compound, space group, case, functional, net spin moment [μB per atom]
ZrCoNiSi₂, I4̄m2, "ε_[001] = +2%, uniaxial", PBEsol, 0.00